Computed values

Calculations on Ba2AgAs in Fm-3m, no. 225 with r²SCAN+rVV10 yield a B/G ratio of 1.61, a compressional wave velocity of 3.35 km/s, a S-wave velocity VS of 1.95 km/s, a mean acoustic wave velocity of 2.17 km/s, a Debye temperature of 204 K and a κ_min of 0.40 W/m·K.
With r²SCAN, we obtain for Sr2Ir2Cu in Immm, no. 71 (remark: metallic, and in good metals electrons carry most of the heat) a B/G ratio of 2.30, a compressional wave velocity of 3.89 km/s, a S-wave velocity VS of 2.04 km/s, a mean acoustic wave velocity of 2.28 km/s, a Debye temperature of 241 K and a κ_min of 0.56 W/m·K.